Computed values

Task: estimate the binary-encounter-Bethe (BEB) theory on G0W0 levels//ωB97X-D3(BJ) result for gaseous HfEt (name: ethylhafnium) (remark: not checked against measurements).
Answer: peak electron-impact total ionization cross section (TICS) 13.7 Å² and incident electron energy at maximum ionization cross section 56 eV

Q: What does r2SCAN meta-GGA give for the N_O-H_i associate in C-type Sc2O3 (in its lowest form at each charge) (remark: the pair may not be bound; not checked against measurements)?
A: The (3+/0) defect level above the top of the valence band is 0.57 eV, the rate of change with pressure of ET − EV for the (+3/0) level is -14 meV/GPa and the pressure dependence of the (+3/0) level depth below EC, d(EC − ET)/dP is 22 meV/GPa.

Task: estimate the r2SCAN on HSE06 geometries result for the Ca_Hf-Vac_O associate in m-HfO2 (charge +1, spin 1/2, on the O site with 3 Hf at a mean 2.08 Å, about C1 symmetry, nucleus: Ca with 6 O at 2.20 to 2.32 Å, part of the defect, 2.26 Å from the atom with the most spin) (remark: this charge is never the stable one).
Answer: calcium-43 NQCC -6.47 MHz and net unpaired spin inside the atomic Voronoi polyhedron -0.001 electrons

Task: estimate the r2SCAN with half a core hole result for an O atom (neighbours Ga at 1.81 Å (which has 4 O), Ga at 1.89 Å (5 O), Ga at 1.94 Å (5 O)) in amorphous Ga2O3 (a-Ga2O3) (defect-free, quenched sample 5, 1 eV broadening, energy scale calibrated to ZnO's measured peak) (remark: such values missed their lab check; a learned potential made the glass).
Answer: oxygen K-edge photoabsorption onset (defined by σ reaching 0.25 Mb) 532.47 eV, E_centroid (O K-edge XAS, 528–548 eV) 539.66 eV, O K-edge XANES peak energy (peak 1 of 4) 535.0 eV, energy position of oxygen K-edge XANES peak 2 of 4 537.3 eV, oxygen K-edge NEXAFS peak position (3rd peak out of 4) 542.1 eV and photon energy of the 4th of 4 absorption maxima at the oxygen K edge 546.8 eV

Task: estimate the rev-vdW-DF2 result for hydrogen loss from adsorbed SiH3N(CH3)2 (SiH3N(CH3)2* → SiH2N(CH3)2* + H*) on the Si-terminated C54-TiSi2(111) slab carrying 1.7 preadsorbed C6H6/nm² (1.82 nm² cell) (remark: this method missed its lab check on clean surfaces' barriers).
Answer: energy barrier for the surface reaction from the adsorbed initial state 0.04 eV

Task: estimate the r2SCAN+rVV10 result for the band of the up-and-down vibration of H bonded to three Mo (mixed with the in-plane vibration of H bonded to three Mo; one mode per cell) at the reacting site after the step H2O → OH* + H* (H2O dissociates at a bond to H) on Mo(110)-(2×1)-O surface, 0.5 ML O in threefold hollows (1.1 nm² cell) (remark: not checked against measurements; the product may have lower forms).
Answer: IR intensity per cell with the field normal to the surface 2.4 km/mol

Q: What does LAK on r2SCAN geometries give for an O atom (bonded to 1 Ga and 3 Zn; 3.98 Å from the defect) at an O vacancy (charge 0; the missing O was bonded to 1 Ga and 2 Zn; nearest metals Ga at 1.5 Å, Zn at 1.8 Å, Zn at 2.1 Å, Ga at 2.8 Å and Ga at 3.3 Å) in amorphous Ga-Zn mixed oxide with a molar Ga-to-Zn ratio of 1:1 (remark: such values missed their lab check; a learned potential made the glass)?
A: The ¹⁷O quadrupolar coupling constant C_Q is 2.12 MHz.

Q: What does HSE06 hybrid DFT give for the Ga_Zr-Si_Zr associate in monoclinic ZrO2 (charge 0, spin 1/2, about C1 symmetry, nucleus: Zr with 7 O at 2.06 to 2.22 Å, 2.22 Å from the atom with the most spin) (remark: a lower, rearranged state exists; the isotropic part lacks core polarization)?
A: The anisotropic component (A∥ − A_iso)/2 of the ⁹¹Zr hyperfine tensor is 0.72 MHz.